Simulation summary

Calculations on LiVSi2O6 in C2/c with r²SCAN+U yield a Li-induced volumetric strain with respect to the empty framework of 1.6 %, an average voltage for full Li extraction of 3.42 V, an average binding energy of the Li atoms of 3.42 eV atom⁻¹, an energy above competing phases after complete Li removal of 61 meV/atom and an energy above hull after full Li removal of 61 meV/atom.